Within r²SCAN+U, BiNi2O6Sn in R3 is found to have a splitting between the top valence band and the next same-spin band of 0.62 eV.
Rh3Ru2 in C2/m was studied in DFT (r2SCAN), where its intraband plasma frequency equals 7.51 eV, its square root of the mean-square Fermi velocity equals 5.26 ×10⁵ m/s, its bulk resistivity × electron mean free path equals 5.01 ×10⁻¹⁶ Ω m², its minimum plasma energy ħω_p equals 7.28 eV, its maximum plasma frequency equals 7.68 eV and its resistivity–mean free path product along the best axis equals 4.76 ×10⁻¹⁶ Ω m².
AlAu11Ca in C2/m was studied in DFT (r2SCAN), where its density of states at the Fermi level with spin-orbit coupling equals 0.28 per eV per atom.
Within DFT (r2SCAN), IrPtP in P21/c is found to have a lightness in the CIE L*a*b* color space of 81, a CIE 1976 a* coordinate of 0.00, a CIELAB b* of 1 and a chroma (C*ab) of 1.
AsIrP in P2_1 was studied in DFT (r2SCAN), where its B/G equals 1.48, its longitudinal sound velocity vL equals 5.95 km/s, its shear wave velocity equals 3.55 km/s, its mean sound velocity vm equals 3.92 km/s, its TD equals 460 K and its κL,min equals 1.1 W m-1 K-1.
CdCl2O2PbSr in Cm was studied in DFT (r2SCAN), where its strontium electric field gradient (Vzz) equals 7.74 ×10²¹ V/m², its Sr-site field-gradient asymmetry parameter equals 0.15, its Sr NQCC (absolute value) equals 57.1 MHz, its max. NQR freq. (Sr) equals 9.50 MHz, its lead electric field gradient (Vzz) equals 30.9 ×10²¹ V/m² and its Pb-site field-gradient asymmetry parameter equals 0.97.
Y2NiRh4As3 in P-4m2 was studied in DFT (r2SCAN), where its μ0M equals 0.048 T and its P(EF) equals -31 %.
Within DFT (r2SCAN), Ga2NNi6 in P4/mmm is found to have a ratio of absorption cross-section to particle volume for a small sphere suspended in water at wavelengths of 400 to 700 nm of 18 μm²/μm³ and a ratio of absorption cross-section to particle volume for a small sphere suspended in water at wavelengths of 700 to 1350 nm of 5.4 μm²/μm³.
Within r²SCAN+U+rVV10, Cl6InMn in C2 is found to have a V/N of 24.7 Å3/atom.
Within r²SCAN+rVV10, Ba8Sb6Sr in R-3 is found to have an incompressibility of 29 GPa.
Bi2CaMgNa2 in Pmc2_1 was studied in r²SCAN shifted to the HSE06 gap with spin–orbit coupling, where its long-wavelength refractive index equals 4.05, its optical dielectric constant equals 16.4, its n(589 nm) equals 4.06, its long-wavelength Δn equals 0.926, its birefringence at 589 nm equals 0.265 and its direct optical absorption onset E_onset at 1 μm⁻¹ equals 0.43 eV.
Within DFT (r2SCAN), LaZn4 in I4/mmm is found to have a R at λ = 450 nm of 58 %, a R at λ = 550 nm of 56 %, a R at λ = 633 nm of 61 % and a R at λ = 650 nm of 61 %.